DFT results

diamond-cubic Ge (Fd-3m), O on Ge's site, charge -2, O relaxed off the site, like an interstitial beside a vacancy, no free-carrier scattering, 1e20 defects/cm³ / HSE06 (partly with r²SCAN force constants) + T-matrix and Boltzmann transport (remark: the same calculation in r2SCAN missed its lab check on dopants that give free carriers; rough, as its electronic state depends on the k-points; rough, as an atom is too loosely held to be harmonic; rough, as it relaxed to another structure than r2SCAN's; that move may be an artifact of one k-point) / lattice thermal conductivity κL at 200 K 32.9 W/mK / lattice thermal conductivity κL at 400 K 20.9 W/mK / lattice thermal conductivity κL at 600 K 15.8 W/mK
the gas-phase dissociative electron attachment e⁻ + FeI2(CO)4 → FeI(CO)4 + I⁻ / PBE0-D3(BJ)//ωB97X-D3(BJ) (remark: not checked against measurements) / thermochemical threshold Eth(0 K) -1.38 eV
bare TiN(100), reaction [C5H7O2]* + WCl5 → Cl* + [C5H7O2]WCl4* at a full inhibitor layer of acetylacetone (enol) (bound by Hacac → C5H7O2* + ½ H2; 3.4 per nm²), 1.78 nm² cell, gas at 10 Pa / transition-state theory on rev-vdW-DF2//r²SCAN+rVV10 (remark: not checked against measurements; each molecule is taken to wait as the bound ion; other bonds change too; the adsorbed precursor is ionized, so this holds only at about one per cell; the product can fall back, so it assumes a further step that takes 1 s; with estimated vibrations) / log10 of the net rate per site in s⁻¹ at 250 °C, ignoring competing reactions -11.8 / log10 of the net rate per site in s⁻¹ at 400 °C, ignoring competing reactions -9.7 / log10 of the net rate per site in s⁻¹ at 550 °C, ignoring competing reactions -9.6
dissociation step *CH3NH → *CH3 + *NH on the (111) facet of Cu / harmonic transition-state theory on r²SCAN+rVV10//rev-vdW-DF2 (remark: the same calculation in rev-vdW-DF2 missed its lab check on barriers) / base-10 logarithm of the forward reaction rate constant in s⁻¹ at 200 °C -3.8 / base-10 logarithm of the forward reaction rate constant in s⁻¹ at 300 °C -0.8 / base-10 logarithm of the forward reaction rate constant in s⁻¹ at 400 °C 1.2 / log10 of the reverse rate constant in s⁻¹ at 300 °C, per site at unit coverages 0.2
dissociative attachment process e + ZnI2 → I + ZnI⁻ in the gas phase / B2GP-PLYP-D3(BJ)//ωB97X-D3(BJ) (remark: not checked against measurements) / thermochemical threshold Eth(0 K) 0.88 eV
YAG (Y3Al5O12) (Ia-3d), Mg on Al's site, on the 16a site with 6 O neighbours at a mean 1.92 Å / DD-RSH-CAM (remark: the host's gap may be too wide; this method missed its lab check) / transition level ε(−1/+1) measured from the VBM 2.00 eV / transition level ε(−1/+1) measured down from the CBM 6.09 eV
Mo(cyclo[CCHCHCHCHCH])(C6H6) adsorbed on Mo(110) precovered with 11.4 O per nm², 1.75 nm² cell / rev-vdW-DF2 (remark: the layer rearranges into a higher form than its reference, and a lower one may exist; the layer has a lower arrangement that the search missed) / d_min(Mo_ads-Mo_surf) 2.70 Å / smallest bond length between C of the adsorbate and Mo of the surface 2.10 Å / maximum Mo–C bond distance in the adsorbate 2.42 Å / r_max(C–C), adsorbate-internal bonds 1.46 Å
Re(NH2)⁺ + O dissociation pathway of isolated ReO(NH2)⁺ / ωB97M-V//ωB97X-D3(BJ) (remark: not checked against measurements) / energy change on dissociation at 0 K 5.87 eV
reaction SiH* → H* + Si* on Si-terminated HfSi(210) (axes b < c < a) / harmonic transition-state theory on r²SCAN+rVV10//rev-vdW-DF2 (remark: the same calculation in rev-vdW-DF2 missed its lab check on barriers) / base-10 logarithm of the forward reaction rate constant in s⁻¹ at 200 °C 10.7 / base-10 logarithm of the forward reaction rate constant in s⁻¹ at 300 °C 11.1 / base-10 logarithm of the forward reaction rate constant in s⁻¹ at 400 °C 11.5 / log10 of the reverse rate constant in s⁻¹ at 300 °C, per site at unit coverages 9.4
zirconium diboride (ZrB2) (#191), AlB2-type structure, in shear on (10-10) along [0001], other stresses relaxed / r²SCAN / strain normal to the shear plane at 21% shear strain 3.5 % / strain normal to the shear plane at 24.5% shear strain 4.9 % / strain normal to the shear plane at 26.2% shear strain 6.3 % / strain normal to the shear plane at 27.1% shear strain 7.0 %
(001) face of bare monoclinic HfO2, ordered monolayer of the sulfonic acid C8H18O3S (R-SO3H → RSO3* + H*, R = octyl, H* on a surface anion), 3.79 molecules per nm², 1 per cell / r²SCAN+rVV10 on rev-vdW-DF2 geometries (remark: this kind of calculation missed its lab check; such changes were mostly too negative) / ΔΦ (vacuum level shift, no band bending) -1.27 eV
low-density amorphous structure of InGaZnO4 at 4.75 grams per cubic centimetre, O atom (neighbours Ga at 1.83 Å (which has 4 O), Zn at 1.94 Å (4 O), In at 2.06 Å (4 O); 2.85 Å from the defect) at an O vacancy (charge +1; the missing O was bonded to 1 In, 1 Ga and 1 Zn; nearest metals In at 1.7 Å, Zn at 1.9 Å, Ga at 2.7 Å, Zn at 2.9 Å and Zn at 3.6 Å) / LAK on r²SCAN geometries (remark: not checked against measurements; a learned potential made the glass; this form is never the stable one in HSE06) / ¹⁷O Fermi contact term -47.1 MHz / oxygen-17 principal hyperfine parameter A of smallest magnitude -39.0 MHz / principal ¹⁷O hyperfine coupling constant of intermediate magnitude -39.3 MHz / principal ¹⁷O hyperfine coupling constant of largest magnitude -63.1 MHz
uncovered (0001) face of ruthenium, C atom (bonded to H and 2 C, and to Ru of the surface; one of 2 alike) of intact adsorbed pyridine, coverage 0.99 per nm² / PBEsol ΔSCF on r²SCAN+rVV10 geometries (remark: not checked against measurements) / core-level C 1s binding-energy shift (relative to C bonded to H and 2 C in gaseous pyridine, 1.39 and 1.39 Å from its heavy neighbours, after adding the adsorbate-free surface's work function) -1.31 eV
cubic cadmium sulfide (#216), C interstitial / r²SCAN with HSE06 band edges (remark: a lower state may be missing; an unsure finite-size correction) / transition level ε(+3/+4) measured from the VBM 0.30 eV / transition level ε(+3/+4) measured down from the CBM 1.81 eV / transition level ε(+1/+3) measured from the VBM 0.75 eV / transition level ε(+1/+3) measured down from the CBM 1.36 eV
AlCl3 on fluorinated bixbyite Y2O3(111) (3.1 bridging F/nm²), coverage 0.52 per nm², intact / r²SCAN+rVV10 / total Bader charge summed over the adsorbate atoms, net of nuclear charge -0.01 e / vacuum energy level shift on adsorption 0.60 eV
Hf(NEt2)4 adsorbed on dried amorphous SiO2, with strained, exposed Si and 1.4 free OH per nm², coverage 0.34 per nm², reacted: HfC16H41N4 (with H from the surface, on O) / rev-vdW-DF2//r²SCAN+rVV10 (remark: the same calculation in r2SCAN+rVV10 missed its lab check; one small patch, and a learned potential made the glass; the surface is metastable, as it has a lower form; other products may be lower) / reactive adsorption energy relative to the gas-phase molecule (negative = exothermic) -2.25 eV
ZB gallium arsenide, La on the Ga site, neutral, La relaxed off the site / HSE06 (partly with r²SCAN force constants) + T-matrix and Boltzmann transport (remark: the same calculation in r2SCAN missed its lab check; from a small supercell, whose images affect the defect strongly; rough, as an atom is too loosely held to be harmonic) / lattice thermal conductivity at 300 K for a defect concentration of 1 × 10¹⁷ cm⁻³ 46.0 W/mK / lattice thermal conductivity at 300 K for a defect concentration of 1 × 10¹⁸ cm⁻³ 44.4 W/mK / phononic thermal conductivity at 300 K with 1 × 10¹⁹ defects per cubic centimetre 36.1 W/mK / lattice thermal conductivity at 300 K for a defect concentration of 1 × 10²⁰ cm⁻³ 17.2 W/mK / lattice thermal conductivity at 300 K for a defect concentration of 1 × 10²¹ cm⁻³ 4.92 W/mK
distorted form of the adsorbate-free c-TaN(100) surface, O atom (in OH; bonded to H, and to Ta of the surface) of reacted H2O (split into OH (on Ta) and H (on N)), coverage 0.65 per nm² / PBEsol ΔSCF on r²SCAN+rVV10 geometries (remark: its lab check passed, but had no case like this; the thin slab distorts; the surface is metastable, as it has a lower form; the slab is probably too thin, so it may be 0.4 eV off; other products may be lower) / BE(O 1s) relative to the Fermi edge with single-line experimental calibration 531.50 eV
F/Si(100)-(2×1) with F-Si-Si-F dimers, etch step (*Si)2SiF2 + H2O(g) → (*Si)SiF2(OH) + *SiH (H2O breaking the Si-Si back bond; once the site has reacted with 1 F2), 1.18 nm² cell / r²SCAN+rVV10 / change in outward dipole moment per cell from the initial surface to the transition state 0.34 e Å / q_Hirshfeld(reacting O, TS) -0.12 e / q_Hirshfeld(reacting H, TS) 0.15 e / change in outward dipole moment per cell from the initial surface to the adsorbed products 0.11 e Å
cubic SrTiO3 (Pm-3m), As on O's site / HSE06 (remark: a further charge may be stable; not checked against measurements) / most positive thermodynamically stable charge state 5 e / lower end of the stable charge-state range -1 e
gas-phase dissociative ionization e⁻ + SiEt(NMe2) → Si(NMe2)⁺ + C2H5 + 2 e⁻ / r²SCAN-D4//ωB97X-D3(BJ) (remark: not checked against measurements) / thermochemical threshold Eth(0 K) 9.17 eV
gaseous cod, name: 1,5-cyclooctadiene / binary-encounter-Bethe (BEB) theory on Hartree-Fock orbitals with an ωB97M-V threshold (remark: not checked against measurements) / total ionization cross section at an incident electron energy of 70 eV 19.0 Å² / total ionization cross section at an incident electron energy of 100 eV 18.5 Å² / total ionization cross section at an incident electron energy of 200 eV 14.6 Å² / total ionization cross section at an incident electron energy of 500 eV 8.55 Å² / total ionization cross section at an incident electron energy of 1000 eV 5.17 Å²
Cd_Sn in free-standing monolayer 1T-SnSe2 / dielectric-dependent range-separated hybrid r²SCAN (remark: a charge is only barely stable; such values missed their lab check) / transition level ε(+1/+2) measured from the VBM 0.90 eV / transition level ε(+1/+2) measured down from the CBM 1.46 eV / ε(+2/+1) − E_vac -6.14 eV / transition level ε(0/+1) measured from the VBM 0.96 eV / transition level ε(0/+1) measured down from the CBM 1.40 eV / ε(+1/0) − E_vac -6.08 eV
5-layer stack of WS2 in AbA CaC AcA BaB AbA stacking, sites lettered from the bottom, anions in capitals / r²SCAN+rVV10 (remark: not checked against measurements) / conduction-band minimum (CBM) located 0.53 of the way from Γ to K, measured from the upper-surface vacuum level -4.048 eV / fraction of the CBM probability density in layer 1 from the bottom 3 % / fraction of the CBM probability density in layer 2 from the bottom 16 % / fraction of the CBM probability density in layer 3 from the bottom 27 % / fraction of the CBM probability density in layer 4 from the bottom 37 % / fraction of the CBM probability density in layer 5 from the bottom 18 %